Computed values

crystal, case, method, softest optical mode frequency at q = 0 (negative if unstable) [cm⁻¹]
L21 AlCu2Ti, +2% biaxial strain in the (110) plane, DFT-LDA, 125.9